Mo₃WS₄Se₄ [Cm, no. 8], ε_[001] = +1.5%, uniaxial
functional: GFN1-xTB (tight binding)
remark: doubtful
hole effective mass (harmonic mean over directions): 2.185 m_0

BiSb (bismuth antimonide) [F4̄3m, no. 216]
functional: GGA-PBEsol
atomic volume: 43.1 Å³ per atom

Sn₂Cd₂S₃Se [Pm, no. 6]
functional: rev-vdW-DF2
remark: doubtful: it includes the strain energy of another functional's geometry
E_form: -0.55 eV/atom

Y₂Ge₂Te₅ [P3m1, no. 156], P3m1-ordered, unlike-pair fraction 36%
functional: rVV10
crystal density: 5.466 g/cm^3
mean NN distance: 2.973 Å
unit-cell parameter a: 4.293 Å
lattice parameter c: 36.58 Å

GeSi9 [I-4]
functional: GGA-PBE
remark: doubtful
CBM effective mass: 0.27 m_0

AlSc₄In₂N₇ [Imm2, no. 44]
functional: SCAN
remark: doubtful: it includes the strain energy of another functional's geometry
E_form: -1.37 eV/atom

W3GeO8 [Pmmm], on the lattice of Sn3GeO8
functional: r²SCAN
mean NN distance: 1.965 Å
mean distance between the tungsten site and the 6 closest atoms: 2.036 Å

MnTiO₃ (manganese titanate) [R3c, no. 161], (0001) biaxial strain, ε = +1.5%
functional: MACE-MPA-0 (machine-learned potential)
energy relative to the unstrained structure: 5.285 meV per atom
average of the two in-plane principal stresses (tension taken as positive): 4.860 GPa

MgMnTe2 [P3m1]
functional: DFT-LDA
largest local magnetic moment (spin contribution): 4.209 μB

PdPtGeSi [Pm, no. 6], ε_[100] = +0.8%, uniaxial
functional: PET-OMat-S (machine-learned potential)
energy relative to the unstrained structure: 0.337 meV per atom
uniaxial stress σ (positive in tension): 0.791 GPa

Al₂TiAg [P6̄m2, no. 187]
functional: PET-OMat-S (machine-learned potential)
bulk modulus: 108 GPa

CoCl₂ (cobalt chloride), isolated sheet
functional: GGA-PBEsol
unit-cell parameter a: 3.423 Å
mean NN distance: 2.384 Å
separation of the outermost nuclei along the surface normal: 2.668 Å
shortest center-to-vertex distance in the Co coordination polyhedron: 2.384 Å
longest Co bond length in the first coordination shell: 2.384 Å